Simulation summary

Ga3AlAs2P2 (Cm), (010) surface, 9.8 Å film by DFT-PBE (remark: doubtful: it includes the strain energy of another functional's geometry) -> surface energy 0.69 J m⁻²
B20 PtGa, (001) slab, thickness t = 5.0 Å by vdW-DF (remark: doubtful: it includes the strain energy of another functional's geometry) -> surface energy 0.90 J m⁻²
HfMoP2 (#44), (010) slab, thickness t = 3.4 Å by PET-OMat-S (machine-learned potential) -> surface energy 1.87 J m⁻²
Ag (silver) (#225), (001) slab, thickness t = 10.4 Å by SCC-DFTB (tight binding) -> surface energy 1.20 J m⁻² [observed: Ag (Fm-3m): mean surface energy 1.1 J/m²]
InScO3 (#12), (001) slab, thickness t = 6.6 Å by PET-OMAD-S (machine-learned potential) -> surface energy 0.76 J m⁻²
FeNiB2 (#31), (100) slab, thickness t = 9.2 Å by DFT-r2SCAN (remark: doubtful) -> surface energy 3.21 J m⁻²
CdZnO2 (#8), (010) slab, thickness t = 3.4 Å by MACE-MPA-0+D3(BJ) (machine-learned potential) -> surface energy 0.86 J m⁻²
ZrCuSi2 (#129), (100) slab, thickness t = 5.5 Å by PET-MAD-S 1.6 (machine-learned potential) -> surface energy 2.07 J m⁻²